First-principles data

lone copper adatom at a B step on Cu(111) whose edge has magnesium in every second site; RPBE (remark: the adatom is metastable, as it's lower once it enters or rearranges the surface; the added element's arrangement is assumed); adsorption energy difference between the foot of the step and the terrace (step minus terrace, negative if the step is favored): -0.464 eV